DFT results

At the DFT (r2SCAN) level, an O atom (bonded to 3 Ga at 1.86 to 1.91 Å) in amorphous In-Ga-O with In:Ga = 1:5 (no defects, quench #6) (remark: such values missed their lab check; a learned potential made the glass) shows a ¹⁷O quadrupole coupling constant (C_Q) of 7.21 MHz and an electric-field-gradient (EFG) asymmetry η of 0.34.
At the r²SCAN ΔSCF on r²SCAN+rVV10 geometries level, a surface Si atom (bonded to Cl and Ge, and to F and Cl of the adsorbate; 0.1 Å above the adsorbate-free surface's top heavy atom) beside reacted ClF3 (split into Cl (on Si) and 3 × F (on Si)) on Cl-terminated Si0.5Ge0.5(100)-(2×1) (one Cl per dimer atom) (surface concentration Γ = 0.82 nm⁻²) (remark: one random arrangement of the alloy; other products may be lower) shows a binding energy E_b of the silicon 2p3/2 level with respect to the vacuum level of the surface without adsorbates (calibrated to one measured line) of 108.16 eV, a Si 2p3/2 binding energy shift relative to the substrate peak of 2.85 eV, a Si 2p3/2 initial-state shift vs. the substrate line of 1.62 eV and a final-state (screening) contribution to the Si 2p3/2 binding energy shift from the substrate line of 1.23 eV.
At the LAK on r²SCAN geometries level, an O atom (bonded to 2 In and 2 Ga; 3.71 Å from the defect) at interstitial H (charge -1; as a hydroxyl; nearest metals Ga at 2.5 Å, Ga at 2.6 Å, In at 2.8 Å, Ga at 2.8 Å and Ga at 3.6 Å) in amorphous In-Ga-Zn oxide (In:Ga:Zn = 1:4:1) (remark: such values missed their lab check; a learned potential made the glass; metals trap two of the electrons, and in HSE06 such forms are almost never as stable as charge +1) shows a ¹⁷O quadrupole coupling constant (C_Q) of 3.80 MHz.
At the RPBE on r²SCAN geometries level, B on Ti's site in amorphous Ti38B25N37 (mean over sites) (remark: not checked against measurements; a learned potential made the glass; some hops don't start from their lowest state; sites were chosen for an easy hop of the host's atom) shows an energy barrier for hopping into an adjacent Ti vacancy of 0.78 eV.